First-principles data

DFT-r2SCAN gives a Ga atom (bonded to 5 O; 2.61 Å from the defect) at an O vacancy holding two H (charge +2; as one H on metal and a hydroxyl; the missing O was bonded to 2 In, 1 Ga and 1 Zn; nearest metals Ga at 2.0 Å, In at 2.2 Å, Zn at 2.5 Å, In at 2.5 Å and Zn at 3.2 Å) in a-InGaZnO4 (remark: such values missed their lab check; a learned potential made the glass) a ⁷¹Ga quadrupole coupling constant (C_Q) of 16.0 MHz and an asymmetry parameter of the nuclear quadrupole interaction of 0.82.

HSE06 on r²SCAN geometries gives a Ga atom (bonded to 4 O at 1.85 to 1.90 Å) (the higher in coupling of 2 such) in amorphous Ga2O3 (defect-free, quenched sample 2) (remark: such values missed their lab check; a learned potential made the glass; the sign means little, as η is near 1) a ⁷¹Ga quadrupole coupling constant (C_Q) of 17.4 MHz.